Calculated properties

At the PBEsol level, the (010) surface of RbK2Cl3 in Immm (6.4 Å film) shows a surface energy γ of 0.12 J m-2.
At the MACE-MPA-0 (machine-learned potential) level, the (100) surface of GdTe2 in P4/nmm (6.6 Å film) shows a surface energy γ of 0.57 J m-2.